Simulation summary

Calculations on a (100) slab of TiAg (P4/nmm) (4.3 Å thick) with optB86b-vdW yield a work function φ of 4.09 eV.
With PBE+D3(BJ), we obtain for an ultrathin sheet of ordered Sb2S1.5Te1.5 (C2/m) (1L nanosheet) an electron band mass of 0.13 m_e.